HgCd2Te2Se [Cmc21, #36] was studied in r2SCAN+rVV10 and r2SCAN, where its average electronic contribution to the dielectric constant equals 8.49.